Computed values

According to r²SCAN with HSE06 band edges, the Ge(111)–W interface has a φBn of 0.58 eV and a φBp of 0.08 eV. In experiments on W on Ge, the Schottky barrier for electrons is 0.48 eV (300 K, n-type; average where reported values spread).
According to HSE06, Y in place of Ti at the interface of C49-TiSi2(021) on Si(110) (1.19×10¹⁴ per cm²) (remark: an idealized interface; the same calculation in r2SCAN failed its lab check) has an n-type Schottky barrier ΦBn of 0.53 eV and a valence-band Schottky barrier of 0.62 eV.
According to r²SCAN with HSE06 band edges, the Si(100)–MoSi2 interface, with interfacial Ag (remark: this method failed its lab check) has a φBn of 0.49 eV and a φBp of 0.63 eV.
At the r²SCAN with HSE06 band edges level, the AlN(000-1)–LuSi interface (remark: this method failed its lab check) shows a φBn of 2.53 eV and a φBp of 3.08 eV.
At the r²SCAN+rVV10 with HSE06 band edges level, orthorhombic TiB(001)/monoclinic ZrO2(11-1) (remark: this method failed a lab check: a barrier's change between two metals on one substrate) shows a φBn of 1.31 eV and a φBp of 3.89 eV.
According to r²SCAN+rVV10 with HSE06 band edges, cubic YAg(110)/monoclinic As2Se3(010) (remark: this method failed a lab check: a barrier's change between two metals on one substrate) has a φBn of 1.37 eV and a φBp of 0.59 eV.
According to r²SCAN+rVV10 with HSE06 band edges, the Co(0001)/SnO2(110) (rutile structure) interface has a φBn of -0.21 eV.
According to r²SCAN+rVV10 with HSE06 band edges, cubic TmIn3(100)/monoclinic GdNbO4(110) (remark: this method failed a lab check: a barrier's change between two metals on one substrate; 4f levels left out) has a φBn of 0.83 eV and a φBp of 4.35 eV.
According to r²SCAN+rVV10 with HSE06 band edges, tetragonal Ti2N(110)/cubic ZnTe(110) (remark: this method failed a lab check: a barrier's change between two metals on one substrate) has a φBn of 0.88 eV and a φBp of 1.15 eV.
At the r²SCAN+rVV10 with HSE06 band edges level, tetragonal TiAl(101)/trigonal BaMg2Bi2(0001) (remark: this method failed a lab check: a barrier's change between two metals on one substrate) shows a φBn of 0.31 eV.
At the r²SCAN+rVV10 with HSE06 band edges level, tetragonal ZrH2(112)/cubic CdS(110) (remark: this method failed a lab check: a barrier's change between two metals on one substrate) shows a φBn of -0.02 eV and a φBp of 2.13 eV.
At the r²SCAN+rVV10 with HSE06 band edges level, the Au(001)/SiC(10−10) (4H structure) interface shows a φBn of 1.77 eV. Experiment gives Au on SiC a Schottky barrier for electrons of 1.39 eV (n-type, diodes of 5 um radius).
According to r²SCAN+rVV10 with HSE06 band edges, P-3m1 Ta2C(0001) on F-43m ErAuSn(110) (remark: this method failed a lab check: a barrier's change between two metals on one substrate; 4f levels left out) has a φBn of 0.07 eV and a φBp of -0.04 eV.
At the r²SCAN+rVV10 with HSE06 band edges level, hexagonal Ti2AlN(0001)/trigonal HfSe2(0001) (remark: this method failed a lab check: a barrier's change between two metals on one substrate) shows a φBn of 0.17 eV and a φBp of 0.83 eV.
According to r²SCAN+rVV10 with HSE06 band edges, the Ga(010)/SrO-terminated SrTiO3(001) (cubic perovskite structure) interface has a φBn of 0.64 eV.
According to r²SCAN with HSE06 band edges, the AlGaAs2(110)–Sb interface (remark: this method failed a lab check: a barrier's change between two contacts on one III–V crystal; this method failed a lab check: a barrier's change between two nitrides or other such compounds on Si or Ge) has a φBn of 0.79 eV and a φBp of 0.95 eV.
According to r²SCAN+rVV10 with HSE06 band edges, orthorhombic HfSi(110)/tetragonal AgAuF4(110) (remark: this method failed a lab check: a barrier's change between two metals on one substrate) has a φBn of 1.20 eV and a φBp of 1.10 eV.
At the r²SCAN+rVV10 with HSE06 band edges level, the Rh(001)/Sr-terminated SrHfO3(010) (orthorhombic perovskite structure) interface shows a φBn of 2.64 eV.
According to r²SCAN with HSE06 band edges, ZrNi2Si2 on H-terminated diamond(001) (remark: this method failed its lab check) has a φBn of 4.92 eV and a φBp of 0.38 eV.
At the r²SCAN+rVV10 with HSE06 band edges level, the Mo(110)/Y2Si2O7(111) (thortveitite structure) interface shows a φBn of 1.88 eV.
According to r²SCAN with HSE06 band edges, NiSi on InAlAs2(110) (remark: this method failed a lab check: a barrier's change between two contacts on one III–V crystal; this method failed a lab check: a barrier's change between two nitrides or other such compounds on Si or Ge) has a φBn of 0.38 eV and a φBp of 0.98 eV.
At the r²SCAN with HSE06 band edges level, the α-Ga2O3(0001)–AuCu3 interface (remark: this method failed its lab check) shows a φBn of 1.77 eV and a φBp of 2.85 eV.
According to r²SCAN with HSE06 band edges, the AlN(000-1)–Au2Bi interface (remark: this method failed its lab check) has a φBn of 3.52 eV and a φBp of 2.09 eV.
According to r²SCAN with HSE06 band edges, the 3C-SiC(100)–RhGe interface (remark: this method failed its lab check) has a φBn of 0.58 eV and a φBp of 1.65 eV.